Simulation summary

Formula & Method & Remark & Bond-breaking enthalpy at 298 K [kJ/mol] & Reaction free energy at 298 K and 1 bar [kJ/mol] & Reaction free energy at 500 K and 1 bar [kJ/mol] & Reaction free energy at 700 K and 1 bar [kJ/mol] \\
\hline
gas-phase reaction In(nPr)Cl2 → InCl2 + nPr & ωB97M-V//PBE0-D3(BJ) & not checked against measurements & 253.2 & 199 & 160 & 122 \\
the gas-phase reaction BCl2(OSiMe3) → BCl2 + OSiMe3 & ωB97M-V//PBE0-D3(BJ) & not checked against measurements & 636.6 & 581 & 540 & 500 \\